DFT results

crystal & symmetry & theory & E_f [eV atom⁻¹] \\
\hline
SrPtGa & P-6m2 & r²SCAN & -0.89 \\